Calculated properties

[SCAN] rhombohedral TiBaO₃ [R3m], sodium-on-titanium substitution, 1/7 substitution (remark: doubtful: it includes the strain energy of another functional's geometry): substitution energy = 10.28 eV
[WC] RuMnTiHf [F4̄3m]: net magnetization = 0.07 μB per atom
[hybrid DFT (HSE06)] Al₄Ga₃ZnCa₂ [P4̄m2], tin-on-gallium substitution (4-fold site), 1/12 substitution: substitution energy = 0.49 eV
[DFT-PBEsol] Al₈CuWTi₂ [Amm2], gallium-on-aluminum substitution (next to 8 Al, 1 Cu, 2 Ti and 1 W), 1/24 substitution: density of electronic states g(E) within roughly 0.4 eV on either side of the Fermi level = 0.444 states/eV per atom